Calculated properties

ZnCdHg2S4 (Pm), 3 + 3 superlattice by PW91 => electron effective mass m* 0.07 m0
Br2 Cl1 Cs1 Sn1 (No. 123) by r2SCAN => electron effective mass m* 0.13 m0